First-principles data

Heusler ErPd2Sn, (110) surface, d_slab = 4.7 Å by GGA-PBEsol -> E_surf 0.90 J/m²
Zr4NbZn5 (space group P4/mmm, #123), (110) surface, d_slab = 4.8 Å by r2SCAN+SOC (remark: doubtful: it includes the strain energy of another functional's geometry) -> E_surf 1.82 J/m²
Ba3Ga2 (space group C2/c, #15), (110) surface, d_slab = 12.3 Å by rev-vdW-DF2 (remark: doubtful: it includes the strain energy of another functional's geometry) -> E_surf 0.46 J/m²
BaAlSiF (space group P4/nmm, #129), (100) surface, d_slab = 4.2 Å by SevenNet-l3i5 (machine-learned potential) -> E_surf 0.52 J/m²
MgPtO3 (space group R3c), (11-20) surface, 10.3 Å film by BEEF-vdW (remark: doubtful: it includes the strain energy of another functional's geometry) -> E_surf 1.77 J/m²
AgAlO2 (silver aluminum oxide) (space group P63/mmc, #194), (10-10) surface, d_slab = 7.5 Å by r²SCAN -> E_surf 1.04 J/m²
In2Al (space group C2/c, #15), (001) surface, d_slab = 11.1 Å by r2SCAN+D3(BJ)-ATM+SOC -> E_surf 0.63 J/m²
ordered GaP0.5Sb0.5 (space group C2/m, #12), (010) surface, d_slab = 3.7 Å by GGA-PBEsol -> E_surf 0.56 J/m²
VAu3 (space group P4/nmm, #129), (100) surface, d_slab = 4.7 Å by r2SCAN+SOC (remark: doubtful: it includes the strain energy of another functional's geometry) -> E_surf 1.29 J/m²
CrAl (space group P4/nmm, #129), (001) surface, d_slab = 11.6 Å by HSE (remark: doubtful: it includes the strain energy of another functional's geometry) -> E_surf 1.09 J/m²
NiCu4 (space group I4/m), (110) surface, 4.0 Å film by GGA-PBEsol -> E_surf 2.08 J/m²
AgCu2Zn3 (space group P4/mmm, #123), (110) surface, d_slab = 4.0 Å by N12 (remark: doubtful: it includes the strain energy of another functional's geometry) -> E_surf 1.17 J/m²
WNiAl (space group Cmmm), (100) surface, 8.1 Å film by SOGGA (remark: doubtful: it includes the strain energy of another functional's geometry) -> E_surf 2.67 J/m²
Ba2Zr3O8 (space group C2/m, #12), (110) surface, d_slab = 17.2 Å by HSE -> E_surf 0.83 J/m²
TiNbWAl (space group F-43m, #216), (110) surface, d_slab = 9.0 Å by r²SCAN -> E_surf 2.31 J/m²
Pt2GeBi (space group Pbcm, #57), (100) surface, d_slab = 7.8 Å by rev-vdW-DF2 (remark: doubtful: it includes the strain energy of another functional's geometry) -> E_surf 0.60 J/m²
MgRh4Se8 (space group F-43m, #216), (001) surface, d_slab = 10.4 Å by r2SCAN+SOC (remark: doubtful: it includes the strain energy of another functional's geometry) -> E_surf 0.41 J/m²
CaPd2Au4 (space group I4/mmm, #139), (101) surface, d_slab = 4.2 Å by HSE (remark: doubtful: it includes the strain energy of another functional's geometry) -> E_surf 1.10 J/m²
Y2IrSi2 (space group C2/m), (010) surface, 4.2 Å film by HISS (remark: doubtful: it includes the strain energy of another functional's geometry) -> E_surf 1.80 J/m²
SrMg4Ag2 (space group P42/mnm, #136), (001) surface, d_slab = 11.4 Å by HSE (remark: doubtful: it includes the strain energy of another functional's geometry) -> E_surf 0.77 J/m²
La3Pd2Si2N3 (space group I4/mmm), (100) surface, 7.7 Å film by PET-OMAD-S (machine-learned potential) -> E_surf 0.99 J/m²
NaLiTe (space group P4/nmm, #129), (100) surface, d_slab = 13.4 Å by r²SCAN -> E_surf 0.42 J/m²
IrSnSe (space group P21/c, #14), (010) surface, d_slab = 9.5 Å by HSE (remark: doubtful: it includes the strain energy of another functional's geometry) -> E_surf 1.23 J/m²
BeZnS2 (space group Pmc21, #26), (010) surface, d_slab = 18.8 Å by r2SCAN+D3(BJ) (remark: doubtful: it includes the strain energy of another functional's geometry) -> E_surf 0.76 J/m²
Sc3RuAl3Sn2 (space group P-62m, #189), (10-10) surface, d_slab = 18.0 Å by vdW-DF-cx (remark: doubtful: it includes the strain energy of another functional's geometry) -> E_surf 1.41 J/m²
Mg2HgZnTe4 (space group P3m1, #156), (11-20) surface, d_slab = 9.0 Å by SG4 (remark: doubtful: it includes the strain energy of another functional's geometry) -> E_surf 0.21 J/m²
Sn2Se3 (tin sesquiselenide) (space group Pnma, #62), (001) surface, d_slab = 21.4 Å by r²SCAN -> E_surf 0.08 J/m²
Ni3Ga2Al (space group P-3m1, #164), (10-10) surface, d_slab = 10.5 Å by HSEsol (remark: doubtful: it includes the strain energy of another functional's geometry) -> E_surf 1.97 J/m²
Au2Ag6Sb (space group Immm, #71), (010) surface, d_slab = 13.0 Å by WC (remark: doubtful: it includes the strain energy of another functional's geometry) -> E_surf 1.20 J/m²
RbHgF2Br (space group P21/m, #11), (010) surface, d_slab = 7.3 Å by PET-MAD-S 1.6 (machine-learned potential) -> E_surf 0.21 J/m²
CuPS (space group Pnma, #62), (010) surface, d_slab = 3.5 Å by HSE (remark: doubtful: it includes the strain energy of another functional's geometry) -> E_surf 0.34 J/m²
Ba2Sr3Ca4 (space group C2/m), (100) surface, 8.3 Å film by r²SCAN -> E_surf 0.47 J/m²